Calculated properties

Within HSE, rhombohedral In₃Se₂ (R-3m, No. 166) is found to have an electronic DOS in a window of about ±0.2 eV centered on the Fermi energy of 0.201 states/eV per atom. Within HISS, a nanosheet of monoclinic ordered PtS₀.₇₅Se₁.₂₅ (Cm, No. 8) (number of layers: 1) (remark: doubtful) is found to have an electron affinity χ of 3.93 eV. Within vdW-DF-C09, substitutional Ir on the Co site in rhombohedral TlCoF₆ (R-3, No. 148) (on 1 of 4 sublattice sites) is found to have an electronic DOS in a window of about ±0.4 eV centered on the Fermi energy of 0.531 states/eV per atom, a spin polarization near the Fermi level of -78.91 %, a total spin magnetic moment of the cell of 11.87 μ_B and a maximum atom-resolved spin moment of 2.918 μ_B. hexagonal Fe₃In (P6₃/mmc, No. 194) was studied in GGA-PBEsol, where its calculated band gap equals 0.00 eV. The (001) surface of USb (Fm-3m) (9.1 Å film) was studied in GGA-PBEsol, where its magnetic moment per atom equals 1.34 μB per atom. Within GGA-PBEsol, a neutral Ag vacancy (site 1 of 3) in MgY4Ag5 (P4/mmm) (40-atom cell, from the pure elements) is found to have a defect formation energy of 1.51 eV. hexagonal LaNi₆Si₄ (P-6m2, No. 187) was studied in HISS, where its electronic DOS in a window of about ±0.4 eV centered on the Fermi energy equals 0.404 states/eV per atom. CsVP2S7 (C2) was studied in r²SCAN, where its heat of formation equals -0.80 eV atom⁻¹.